When RuO4 adsorbed on bare Pt(111) (1.07 nm² cell) is calculated with r2SCAN+rVV10 (remark: a structure isn't fully relaxed), the d(O_ads–Pt_surf), shortest is 2.02 Å, the maximum Ru-O bond elongation upon adsorption is 6 % and the Bader charge of the adsorbate is -0.80 e.